Calculated properties

## hexagonal Li2NbVSe4 in P-6m2, (11-20) surface plane, 3.4 Å thick layer
PBEsol results
largest local magnetic moment (spin contribution): 1.883 μ_B

## trigonal TlGeVCl6 in P312
TASK results
largest local magnetic moment (spin contribution): 2.160 μ_B

## Fe6Co2PdNi3 in P2/m
PBEsol results
largest local magnetic moment (spin contribution): 2.644 μ_B

## hexagonal VMo2NbSe8 in P-6m2, arsenic substitutional on selenium (site 4 of 4), 1/24 substitution
rVV10 results
largest local magnetic moment (spin contribution): 0.938 μ_B

## monoclinic CaMnCl4 in P2/m, 2D sheet, 1L
BEEF-vdW results
largest local magnetic moment (spin contribution): 4.494 μ_B

## hexagonal manganese dibromide in P6_3mc
EV93 results
largest local magnetic moment (spin contribution): 4.466 μ_B
observed: MnBr2 (trigonal, P-3m1): ordered moment = 5 μB (for Mn, 1.35 K)

## orthorhombic La3IrO7 in Cmcm
HSE06 results
largest local magnetic moment (spin contribution): 1.034 μ_B

## LiLa2MoO6 in P21/c
r2SCAN+D3(BJ) results
largest local magnetic moment (spin contribution): 0.544 μ_B

## tetragonal magnesium boronitride in P4/mmm, manganese substitutional on boron, 1/8 substitution
r2SCAN results
remark: doubtful: differences from other cells or methods may come from unequal k-meshes, smearings or other settings
largest local magnetic moment (spin contribution): 1.087 μ_B

## MnGa2O4 in C2/m, (110) surface, 11.5 Å film
HSE06 results
remark: not the ground state
largest local magnetic moment (spin contribution): 4.372 μ_B

## monoclinic CoCuF6 in C2/m, silver substitutional on copper, 1/4 substitution
r2SCAN+rVV10 results
remark: doubtful
largest local magnetic moment (spin contribution): 3.137 μ_B

## cubic Mn2CoAl in F-43m
LDA results
remark: doubtful
largest local magnetic moment (spin contribution): 2.747 μ_B

## rhombohedral Sc3CrS6 in R-3
PBEsol+U results
largest local magnetic moment (spin contribution): 3.196 μ_B

## Eu2OI2 in Ibam
PBEsol results
largest local magnetic moment (spin contribution): 6.674 μ_B

## cubic TaMnFeSn in F-43m, (1 1 0) surface plane, 8.6 Å thick layer
r2SCAN results
largest local magnetic moment (spin contribution): 3.739 μ_B

## MgPt2Ni in P4/mmm, neutral Mg vacancy, 32-atom cell
HISS results
largest local magnetic moment (spin contribution): 1.454 μ_B

## triclinic InCrBF6 in P1
PBEsol results
largest local magnetic moment (spin contribution): 3.362 μ_B
median optical excitation energy: 6.114 eV

## tetragonal VGeO4 in I4_1md
SCAN results
largest local magnetic moment (spin contribution): 1.016 μ_B
median optical excitation energy: 5.463 eV

## trigonal CaInVF6 in P312
HLE17 results
largest local magnetic moment (spin contribution): 1.912 μ_B

## rhombohedral BaMoO3 in R-3m, neutral molybdenum vacancy (site 1 of 2), simulation box of 30 atoms
HSE06 results
largest local magnetic moment (spin contribution): 1.168 μ_B

## CrOF3 in P41
r2SCAN+rVV10 results
largest local magnetic moment (spin contribution): 0.933 μ_B

## monoclinic MnRhCl6 in C2, 2D sheet, layer count 2
LDA results
largest local magnetic moment (spin contribution): 3.548 μ_B

## hexagonal Ta2NbVN4 in P-6m2, (11-20) surface plane, 5.8 Å thick layer
LDA results
largest local magnetic moment (spin contribution): 0.957 μ_B

## PbFCl-type HoSF
EV93 results
largest local magnetic moment (spin contribution): 3.790 μ_B

## Cr5S8 in C2/m
HSE06 results
remark: not the ground state
largest local magnetic moment (spin contribution): 2.813 μ_B

## Cs2MoOCl5 in I4mm, (100) surface, 10.7 Å film
r2SCAN results
largest local magnetic moment (spin contribution): 0.481 μ_B

## MgBi2Te4, Zr substituting for Bi in a sheet, 1 in 8
r2SCAN results
largest local magnetic moment (spin contribution): 0.434 μ_B

## triclinic cobalt pyroborate in P-1
r2SCAN+rVV10 results
largest local magnetic moment (spin contribution): 2.657 μ_B

## Rb2MnBr4 in I4/mmm
TASK results
largest local magnetic moment (spin contribution): 4.599 μ_B

## NiMoO4 in Cmcm, (110) surface, 14.1 Å film
HISS results
largest local magnetic moment (spin contribution): 1.782 μ_B

## tetragonal Sr2CuOsO6 in I4/m
HSE06 results
largest local magnetic moment (spin contribution): 1.074 μ_B

## M-type gadolinium orthotantalate, (1 1 0) surface plane, 9.6 Å thick layer
r2SCAN results
largest local magnetic moment (spin contribution): 6.931 μ_B